compound; symmetry; experiment; method; remark; result
1T-VSe2; P-3m1; -; PBE; the same as without the splitting, since it is a metal in PBE; ω_max(Γ) with LO-TO splitting 341 cm^-1
tungsten(VI) oxytetrachloride (WOCl₄); I4; -; PBEsol, harmonic, on the crystal relaxed again in that; relaxed again to a volume 9% larger than its ground state's; ω_max(Γ) with LO-TO splitting 884 cm^-1
hexagonal magnesium diboride; -; -; r2SCAN-L; the same as without the splitting, since it is a metal in r²SCAN-L; ω_max(Γ) with LO-TO splitting 693 cm^-1
niningerite (magnesium sulphide); -; zone-centre LO phonon = 430 cm⁻¹ (NaCl type); BLYP; -; "ω_max(Γ) with LO-TO splitting 377 cm^-1; zone-center LO phonon frequency 377 cm^-1"
Td-tungsten telluride; -; -; HSE06+D3; the same as without the splitting, since it is a metal in HSE06+D3; ω_max(Γ) with LO-TO splitting 254 cm^-1
rutile zinc difluoride; -; -; revPBE; -; ω_max(Γ) with LO-TO splitting 460 cm^-1
KEuGeS₄; P2₁; -; r2SCAN+D4; the same as without the splitting, since it is a metal in r²SCAN+D4; ω_max(Γ) with LO-TO splitting 407 cm^-1
CaWO4; I41/a; -; BLYP; -; ω_max(Γ) with LO-TO splitting 875 cm^-1